| Compound | Space group | Theory | Density ρ [g/cc] | Energy above the lowest-energy combination of other phases [meV/atom] | Cohesive energy (E$_{coh}$) [eV atom⁻¹] | Electronic density of states at the Fermi level N(E$_F$) [per eV per atom] |
|---|---|---|---|---|---|---|
| hexagonal Ge$_3$Mn$_5$ | P6$_3$/mcm | r²SCAN | 7.28 | -31 | 3.66 | 0.41 |